## Si vacancy with added 3 H near the interface of SiO2 on the polar faces of 4H-SiC, in the 4H-SiC, 3.2 Å away from interface 1 with SiO2, Si face (0001)
HSE06 results
remark: one site in one model; not checked against measurements
binding energy (positive if bound) relative to 3 free H atoms (charge -1 before and after): 12.43 eV
binding energy (positive if bound) relative to 3 free H atoms (Fermi level at the CBM of 4H-SiC): 11.02 eV